Computed values

- cubic barium bismuth oxide (space group Fm-3m): r2SCAN volume-normalized absorption cross section of a small nanosphere in water (400–700 nm) 13 μm²/μm³, volume-normalized absorption cross section of a small nanosphere in water (700–1350 nm) 11 μm²/μm³